Relaxed structures from a DFT study of interstitial O near the interface of SiO2 on the polar faces of 4H-SiC

They can include metastable forms and reference structures, such as a clean host or a free molecule. Learned potentials proposed many of the starting structures, and made any amorphous part.

A periodic cell (C182H16O127Si240, charge -1, net moment 1 μB), relaxed in HSE06:
565
Lattice="10.6704 11.089 0 -11.524 11.089 0 -0.8096 0.6209 25.9901" pbc="T T T"
C 4.078 4.63 0.515
C 3.659 15.697 0.504
C 3.201 7.621 0.623
C 0.996 5.298 0.74
C -4.923 6.851 0.716
C 6.197 6.858 0.687
C -7.903 7.612 0.653
C -2.809 9.025 0.708
C -3.543 12.123 0.746
C 7.563 12.142 0.746
C -6.58 12.717 0.662
C 4.527 12.718 0.694
C 0.572 16.371 0.739
C 1.91 2.378 0.785
C -1.057 3.049 0.809
C -4.041 3.884 0.798
C -1.889 6.062 0.818
C 0.206 8.282 0.815
C -5.775 9.81 0.796
C 5.349 9.817 0.762
C -8.764 10.551 0.785
C 2.345 10.555 0.773
C -0.651 11.191 0.778
C 10.455 11.21 0.827
C 1.481 13.459 0.782
C -1.487 14.123 0.806
C -4.47 14.968 0.784
C -2.302 17.135 0.813
C -0.213 19.373 0.838
C 8.33 9.04 0.982
Si 2.778 5.851 1.179
Si -7.877 13.986 1.249
Si 2.351 16.924 1.177
Si -6.201 8.077 1.346
Si 4.919 8.082 1.315
Si 1.923 8.81 1.345
Si -4.047 10.318 1.284
Si 7.068 10.336 1.267
Si 3.219 13.975 1.256
Si -5.762 16.218 1.286
Si 5.328 16.206 1.302
Si -3.633 18.388 1.345
Si 0.63 3.576 1.403
Si -2.336 4.314 1.403
Si -0.204 6.579 1.449
Si -3.225 7.314 1.355
Si -1.097 9.491 1.383
Si -7.049 11.036 1.374
Si 4.066 11.03 1.372
Si -10.04 11.749 1.412
Si 1.055 11.74 1.393
Si -4.912 13.256 1.356
Si 6.194 13.261 1.376
Si 0.2 14.656 1.404
Si -2.763 15.395 1.398
Si -0.625 17.664 1.447
Si 1.495 19.898 1.367
Si -1.482 20.597 1.443
Si -1.872 12.441 1.512
Si 9.23 12.454 1.525
C 2.77 5.841 3.132
C 2.343 16.921 3.134
C -3.205 7.314 3.239
C -6.201 8.066 3.229
C 4.902 8.069 3.208
C 1.925 8.798 3.235
C -4.048 10.305 3.201
C 7.051 10.317 3.208
C 4.056 11.025 3.249
C -4.915 13.234 3.243
C -7.886 13.985 3.176
C 3.209 13.981 3.179
C -5.777 16.197 3.193
C 5.316 16.194 3.204
C -3.625 18.391 3.247
C 0.638 3.606 3.28
C -2.344 4.353 3.276
C -0.204 6.567 3.301
C -1.082 9.513 3.265
C -7.045 11.031 3.254
C 1.058 11.748 3.271
C -10.03 11.756 3.289
C -1.906 12.467 3.345
C 6.186 13.238 3.258
C 0.208 14.688 3.28
C -2.771 15.435 3.271
C -0.626 17.652 3.302
C 1.501 19.888 3.255
C -1.482 20.611 3.318
C 9.193 12.478 3.358
Si 2.36 4.124 3.83
Si 4.469 6.34 3.819
Si -4.49 8.565 3.842
Si 6.616 8.567 3.83
Si -6.197 14.475 3.845
Si 1.929 15.208 3.832
Si 4.036 17.424 3.83
Si 0.23 1.893 3.938
Si -0.636 4.84 3.902
Si -3.645 5.59 3.859
Si 1.515 7.067 3.855
Si -1.501 7.797 3.893
Si -7.471 9.302 3.877
Si 3.628 9.298 3.864
Si 0.635 10.017 3.882
Si -2.357 10.742 3.905
Si 8.746 10.748 3.915
Si -5.338 11.513 3.868
Si 5.762 11.514 3.874
Si -8.319 12.267 3.872
Si 2.775 12.259 3.861
Si -0.201 12.976 3.929
Si -3.211 13.714 3.894
Si 7.888 13.72 3.906
Si 4.897 14.472 3.853
Si -1.064 15.926 3.899
Si -4.07 16.674 3.859
Si 1.09 18.154 3.861
Si -1.921 18.886 3.9
Si 0.224 21.115 3.914
C 2.355 4.123 5.741
C 4.465 6.341 5.725
C -4.497 8.562 5.741
C 6.602 8.562 5.734
C -6.201 14.467 5.746
C 1.926 15.211 5.74
C 4.036 17.429 5.734
C 0.213 1.895 5.809
C -0.644 4.846 5.779
C -3.646 5.593 5.75
C 1.505 7.069 5.75
C -1.503 7.802 5.774
C -7.477 9.302 5.77
C 3.619 9.299 5.759
C -10.456 10.029 5.8
C 0.631 10.023 5.776
C -2.364 10.748 5.784
C 8.735 10.753 5.793
C -5.344 11.502 5.759
C 5.752 11.504 5.763
C -8.326 12.261 5.772
C 2.768 12.257 5.762
C -0.217 12.98 5.801
C -3.218 13.715 5.774
C 7.88 13.72 5.783
C 4.895 14.468 5.751
C -1.072 15.933 5.776
C -4.073 16.678 5.75
C 1.079 18.159 5.756
C -1.928 18.891 5.781
Si 0.652 3.627 6.388
Si -2.36 4.359 6.378
Si 2.775 5.841 6.384
Si -0.206 6.575 6.373
Si -3.224 7.324 6.365
Si -6.202 8.064 6.376
Si 4.897 8.063 6.367
Si -9.175 8.794 6.401
Si 1.919 8.793 6.388
Si -1.077 9.526 6.4
Si -4.074 10.273 6.399
Si 7.024 10.274 6.398
Si -7.049 11.024 6.398
Si 4.046 11.021 6.39
Si -10.028 11.757 6.417
Si 1.065 11.752 6.403
Si -1.937 12.479 6.386
Si 9.162 12.482 6.394
Si -4.93 13.223 6.379
Si 6.167 13.224 6.382
Si -7.899 13.98 6.393
Si 3.195 13.977 6.388
Si 0.222 14.713 6.382
Si -2.789 15.445 6.373
Si -5.786 16.197 6.36
Si 5.311 16.198 6.364
Si 2.346 16.929 6.387
Si -0.633 17.663 6.374
Si -3.651 18.412 6.361
Si -1.501 20.617 6.405
C -5.367 5.113 8.246
C -0.207 6.581 8.248
C -3.232 7.332 8.239
C -2.791 15.444 8.249
C -5.797 16.2 8.243
C -0.634 17.669 8.247
C -3.66 18.42 8.235
C 0.651 3.628 8.265
C -2.362 4.358 8.254
C 2.764 5.84 8.281
C -6.207 8.064 8.27
C 4.89 8.063 8.261
C -9.183 8.795 8.288
C 1.911 8.795 8.277
C -1.083 9.533 8.282
C -4.081 10.279 8.289
C 7.018 10.279 8.287
C -7.059 11.021 8.294
C 4.038 11.02 8.285
C -10.039 11.761 8.303
C 1.056 11.757 8.29
C -1.945 12.478 8.256
C 9.155 12.48 8.263
C -4.942 13.214 8.261
C 6.158 13.215 8.262
C -7.906 13.974 8.291
C 3.191 13.973 8.284
C 0.222 14.716 8.257
C 2.338 16.93 8.282
C -1.507 20.624 8.287
Si -1.931 6.116 8.827
Si -1.481 14.193 8.845
Si -4.532 14.945 8.834
Si 6.568 14.947 8.836
Si -2.359 17.203 8.821
Si -1.053 3.106 8.852
Si 1.056 5.346 8.915
Si -4.931 6.833 8.892
Si -7.904 7.565 8.922
Si 3.192 7.564 8.914
Si 0.201 8.3 8.899
Si -2.799 9.046 8.903
Si -5.788 9.784 8.928
Si 5.311 9.782 8.918
Si -8.762 10.522 8.924
Si 2.335 10.521 8.912
Si -11.757 11.266 8.912
Si -0.662 11.265 8.904
Si -3.649 12.006 8.915
Si 7.451 12.007 8.916
Si -6.64 12.74 8.947
Si 4.459 12.74 8.938
Si -9.61 13.49 8.934
Si 1.487 13.489 8.921
Si -7.488 15.696 8.922
Si 3.61 15.696 8.917
Si 0.629 16.434 8.909
Si -5.358 17.919 8.885
Si -0.224 19.388 8.903
Si -3.224 20.133 8.9
C -1.047 3.095 10.71
C -1.938 6.124 10.673
C -1.475 14.183 10.702
C -4.547 14.935 10.682
C 6.552 14.94 10.684
C -2.365 17.209 10.665
C 1.048 5.343 10.823
C -4.937 6.835 10.788
C -7.908 7.569 10.824
C 3.189 7.566 10.816
C 0.19 8.296 10.787
C -2.808 9.047 10.794
C -5.796 9.787 10.831
C 5.304 9.783 10.818
C -8.774 10.524 10.81
C 2.325 10.524 10.796
C -11.768 11.275 10.8
C -0.672 11.274 10.791
C -3.651 12.013 10.821
C 7.448 12.014 10.822
C -9.62 13.499 10.838
C 1.479 13.499 10.822
C -7.491 15.695 10.829
C 3.609 15.699 10.82
C 0.622 16.432 10.813
C -5.363 17.917 10.779
C -0.235 19.383 10.79
C -3.232 20.133 10.789
C -6.65 12.738 10.876
C 4.45 12.74 10.864
Si -2.368 4.356 11.09
Si -2.797 15.443 11.085
Si -5.331 5.097 11.386
Si -0.263 6.564 11.399
Si -3.221 7.302 11.389
Si -9.206 8.8 11.424
Si 1.893 8.799 11.411
Si -1.09 9.543 11.388
Si -4.085 10.283 11.438
Si 7.016 10.28 11.428
Si -10.058 11.764 11.417
Si 1.041 11.765 11.396
Si -1.943 12.516 11.444
Si 6.174 13.257 11.448
Si 0.172 14.712 11.447
Si -5.758 16.181 11.387
Si 2.332 16.933 11.449
Si -0.69 17.649 11.39
Si -3.647 18.387 11.379
Si -1.516 20.631 11.389
Si -1.515 1.427 11.453
Si 0.598 3.621 11.463
Si 2.76 5.844 11.455
Si -6.206 8.066 11.472
Si 4.896 8.059 11.457
Si -7.086 10.999 11.495
Si 4.018 10.999 11.473
Si -4.925 13.254 11.452
Si -7.93 13.987 11.514
Si 3.17 13.991 11.496
C -2.367 4.342 12.811
C -2.796 15.427 12.806
C 1.039 11.769 13.248
C -5.291 5.089 13.262
C -0.297 6.537 13.3
C -3.209 7.274 13.284
C 1.868 8.799 13.281
C -1.094 9.56 13.254
C -4.092 10.285 13.323
C 7.009 10.28 13.307
C -10.063 11.764 13.271
C -5.717 16.169 13.265
C 2.345 16.949 13.348
C -0.725 17.619 13.286
C -3.636 18.356 13.268
C 1.435 19.885 13.296
C -1.522 20.645 13.251
C -1.526 1.455 13.423
C 0.551 3.624 13.412
C 2.774 5.86 13.357
C -6.199 8.066 13.415
C 4.907 8.055 13.395
C -7.099 10.981 13.419
C 4.01 10.983 13.392
C -1.953 12.544 13.411
C -4.914 13.268 13.381
C 6.183 13.273 13.378
C 0.126 14.718 13.392
C -7.958 14.006 13.483
C 3.145 14.014 13.455
Si -0.915 4.795 13.843
Si -3.47 5.44 13.787
Si -1.341 15.882 13.833
Si -3.896 16.525 13.783
Si -1.943 18.902 13.832
Si -2.752 2.884 13.87
Si -6.559 6.306 13.914
Si 4.546 6.299 13.92
Si 1.411 7.076 13.891
Si -1.516 7.821 13.85
Si 6.651 8.528 13.941
Si -10.501 10.044 13.887
Si 0.604 10.048 13.864
Si -2.381 10.781 13.914
Si 8.715 10.775 13.913
Si 5.736 11.518 13.949
Si 2.722 12.238 13.95
Si -3.179 13.971 13.865
Si 0.979 18.159 13.887
Si 0.211 1.867 14.001
Si 2.229 4.2 14.046
Si -4.45 8.533 13.959
Si 3.545 9.219 14.022
Si -5.374 11.521 13.969
Si -8.391 12.228 13.999
Si -0.217 12.967 13.967
Si -6.188 14.504 13.964
Si 4.909 14.514 13.955
Si 1.805 15.289 14.031
Si -7.573 9.218 14.068
C -2.39 4.413 15.126
C -2.812 15.495 15.123
H 1.253 7.159 15.338
H 0.812 18.221 15.331
O -6.332 6.185 15.539
O 4.786 6.162 15.547
O -1.58 7.966 15.48
O -10.479 10.197 15.527
O 0.642 10.217 15.504
O -2.377 10.532 15.543
O 8.714 10.513 15.537
O -2.007 19.031 15.457
O -4.125 8.58 15.586
O 6.969 8.565 15.566
O 3.309 8.949 15.635
O -5.493 11.539 15.581
O 5.649 11.508 15.56
O -8.627 12.082 15.626
O 2.496 12.114 15.575
O -0.028 12.757 15.624
O -6.018 14.722 15.59
O 5.064 14.75 15.58
O 1.533 15.585 15.64
O 0.4 1.642 15.655
O 1.953 4.507 15.654
O -7.848 8.961 15.684
Si -2.634 9.03 16.121
Si -3.059 20.093 16.103
H -2.409 4.456 16.21
Si 1.063 11.64 16.186
H -2.827 15.536 16.208
Si -10.055 11.595 16.27
Si -6.363 16 16.52
Si 4.72 16.03 16.509
H -0.704 1.831 17.034
Si 2.372 5.154 17.089
O 2.442 6.767 17.077
Si 3.05 8.272 17.101
Si -5.366 11.854 17.147
Si 5.781 11.899 17.109
H -1.168 12.853 17.073
Si 1.923 16.248 17.078
O 1.946 17.857 17.077
Si -8.154 8.291 17.164
O 7.027 12.914 17.249
O -4.118 12.856 17.322
O -7.681 15.655 17.384
O 3.407 15.69 17.383
O -4.871 5.319 17.639
O 4.45 12.703 17.585
O -2.398 9.012 17.692
O -6.688 12.595 17.726
O -5.294 16.354 17.666
O -2.819 20.044 17.66
O -6.69 8.232 17.84
O 4.494 8.257 17.804
O 1.144 11.507 17.783
O -1.086 1.663 17.904
O -5.126 10.425 17.873
O 5.987 10.496 17.901
O -10.008 11.431 17.866
O -1.551 12.615 17.924
O 2.008 9.109 18.016
O -9.186 9.074 18.126
O 1.473 4.633 18.324
Si 8.166 13.347 18.315
O 1.025 15.692 18.299
O -2.404 3.886 18.42
Si -2.955 13.23 18.375
O -2.847 14.847 18.496
O -2.687 17.534 18.599
O -2.203 6.561 18.679
Si -5.617 9.097 18.661
Si 5.54 9.13 18.663
Si -2.782 8.051 18.929
Si 1.393 10.327 18.886
Si -3.162 19.066 18.897
O -4.393 8.103 19.015
O 6.748 8.135 19.035
Si 4.082 13.376 19.014
Si -9.848 10.27 19.07
Si -7.046 13.314 19.136
Si -5.258 5.093 19.237
O -8.606 13.708 19.247
O 2.51 13.702 19.182
Si -5.686 16.121 19.262
Si -2.431 5.143 19.438
O -6.12 14.581 19.438
O 4.973 14.643 19.398
Si -2.871 16.163 19.443
Si 1.837 3.737 19.641
O -0.003 10.007 19.62
Si 1.413 14.797 19.606
H -6.286 6.011 19.715
O 7.697 12.723 19.718
H -6.718 17.043 19.727
O -3.379 12.525 19.768
O -0.519 21.118 19.873
O -6.283 9.572 20.035
O 4.803 9.578 20.023
O -3.902 5.261 20.105
O 2.426 10.706 20.08
O 4.524 12.249 20.055
O 0.061 14.092 20.15
O -4.333 16.29 20.131
O 0.474 3.064 20.184
O -8.673 10.632 20.186
O -2.397 19.548 20.176
O -2.145 8.652 20.273
O -6.657 12.249 20.27
O -1.321 4.948 20.587
Si 3.968 10.84 20.566
O -1.751 15.966 20.587
Si -7.14 10.768 20.684
Si -1.054 9.708 20.812
O 1.995 15.71 20.838
O 2.419 4.669 20.866
Si -1.773 20.703 21.137
O 9.191 11.17 21.227
Si 8.174 12.407 21.222
Si -0.974 14.708 21.25
Si -0.562 3.687 21.273
O -1.853 11.014 21.331
Si -2.88 12.271 21.276
O -1.65 2.613 21.737
O 1.079 6.738 21.748
O -2.033 13.589 21.708
O 0.696 17.774 21.782
O -0.266 9.02 22.05
O 4.286 10.956 22.133
O 6.78 12.284 22.08
Si 1.654 5.276 22.164
O -6.637 10.719 22.233
O -4.205 12.038 22.197
Si 1.241 16.298 22.156
O -0.616 20.097 22.161
O -3.128 20.247 22.344
O -0.029 15.297 22.446
O 0.38 4.289 22.47
Si 0.215 7.661 22.755
Si -0.187 18.702 22.781
Si 5.571 11.576 22.92
Si -5.497 11.529 23.061
O -1.088 6.803 23.235
O -1.476 17.8 23.222
O 2.534 5.513 23.503
O 2.149 16.45 23.49
Si 7.587 9.449 23.648
O 6.261 10.37 23.676
O -6.29 12.656 23.881
O 1.183 7.959 24.024
O -2.222 4.459 24.138
O 4.882 12.464 24.075
O -2.667 15.521 24.13
O 0.771 18.919 24.087
O -7.453 14.774 24.236
O -4.746 19.199 24.245
O -6.008 5.988 24.316
O -7.137 8.194 24.298
O -4.401 8.233 24.311
O 3.991 8.204 24.274
O -4.921 10.633 24.268
O -1.742 13.103 24.329
O 3.84 14.737 24.256
O -6.452 17.071 24.327
O -1.335 1.997 24.354
O -8.742 10.088 24.36
O 2.427 10.132 24.357
O -2.367 10.368 24.359
O -11.134 11.201 24.403
O 0.032 11.244 24.356
O -8.908 12.64 24.393
O 2.238 12.688 24.403
Si -1.467 5.876 24.496
Si -1.878 16.921 24.494
O 8.599 10.363 24.626
Si 3.302 16.199 24.6
Si -7.847 16.263 24.61
Si -5.765 7.505 24.839
Si 5.385 7.513 24.798
Si -8.641 8.54 24.792
Si 2.49 8.572 24.76
Si -3.772 9.671 24.84
Si -7.462 13.28 24.769
Si 3.71 13.253 24.815
Si -9.621 11.294 24.929
Si 1.534 11.329 24.921
Si -1.438 11.616 24.904
Si 9.594 11.595 24.966
Si -2.27 3.114 25.073
Si -2.7 14.188 25.07
O -0.061 5.671 25.318
O -0.48 16.685 25.328
O -2.508 6.759 25.378
O -4.045 13.206 25.363
O 7.042 13.248 25.37
O -2.892 17.819 25.382
H 1.013 2.996 25.682
H -4.82 4.482 25.695
H -0.626 8.852 25.711
H -6.617 10.44 25.693
H 4.525 10.455 25.656
H 0.592 14.095 25.679
H -5.247 15.577 25.68
H -1.067 19.971 25.735
